With DFT-PBEsol, we obtain for LiCo2GaO4 [I-42m] a V/N of 10.9 Å3/atom.

With DFT-r2SCAN, we obtain for Ba2Ca2P2O [I4/mmm, No. 139] a V/N of 25.8 Å3/atom.

With PET-MAD-S 1.6 (machine-learned potential), we obtain for Hg2Zn3S2Te3 [Imm2, No. 44] (under uniaxial strain of +1% in the [100] direction) a V/N of 27.4 Å3/atom.

With DFT-PBEsol, we obtain for Al3PAs2 [I-4m2] (at 3 GPa) a V/N of 21.3 Å3/atom.

Calculations on SrClBr [R-3m, No. 166] with DFT (LDA) yield a V/N of 28.8 Å3/atom.

Calculations on Ta2CoRh3 [P-1, No. 2] with DFT-PBEsol yield a V/N of 14.3 Å3/atom.

With DFT-r2SCAN, we obtain for BaPd2Sb [R-3m, No. 166] a V/N of 25.8 Å3/atom.

Calculations on BiAsTe3 [Cm, No. 8] with rVV10 yield a V/N of 33.7 Å3/atom.